BPdPt (space group P2/m)
functional: r²SCAN
unscreened plasma energy of the conduction electrons: 5.53 eV
minimum Drude plasma frequency over polarization directions: 4.31 eV
lowest plasmon energy: 21.75 eV
total solar absorptance of an opaque surface: 47 %
visible light transmittance of a 10 nm film: 27 %
spectral width of the indefinite-permittivity range: 0.18 eV

Ba₄GePd₃ (space group Pmm2)
functional: r²SCAN
ε_1 at 633 nm: 5.6
imaginary part of the dielectric function at 633 nm: 12

InSc₂Te₄ (space group Cmcm)
functional: r2SCAN+rVV10
elastic constant C11: 95.5 GPa
elastic constant C12: 30.5 GPa
elastic constant C13: 20.4 GPa
elastic constant C22: 85.2 GPa
elastic constant C23: 32.4 GPa
elastic constant C33: 86.6 GPa

SrAl₃CmO₇ (space group Cmm2)
functional: HSE
calculated minimum direct band gap: 5.63 eV
calculated E_g (with SOC): 4.86 eV

Co₂Ge₂MgY (space group P3̄m1)
functional: r²SCAN
mean Bader basin volume V_Bader of Y: 16.0 Å3
mean Bader basin volume V_Bader of Mg: 5.0 Å3
mean Bader basin volume V_Bader of Co: 16.2 Å3
mean Bader basin volume V_Bader of Ge: 22.0 Å3

Mn₄S₈Ti (space group R3̄m)
functional: r²SCAN
number of electrons in occupied 3d states per Mn atom: 5.2
mean energy of the filled manganese 3d states measured from the Fermi level: -3.76 eV
number of electrons in occupied 3d states per Ti atom: 2.6
mean energy of the filled titanium 3d states measured from the Fermi level: -3.40 eV
number of electrons in occupied 3p states per S atom: 4.7
mean energy of the filled sulfur 3p states measured from the Fermi level: -3.69 eV

Al₂Bi₂Fe₂O₉ (space group Pbam)
functional: r2SCAN+U
m_e*: 36.00 m0

Mg2RuGe2 (space group C2/m)
functional: r²SCAN
average interband ε₂ between 800 and 2500 nm: 30